Within r2SCAN+rVV10, SO2 (sulfurous anhydride) (Aea2) is found to have a B_0 of 12 GPa. Within PBE, wurtzite-derived Mg2PN3 is found to have a B_0 of 149 GPa.